Formula	Symmetry	Method	Difference between the direct and fundamental band gaps (G0W0 from r2SCAN) [eV]
LuAlO3	Pnma	G0W0 from r2SCAN	0.00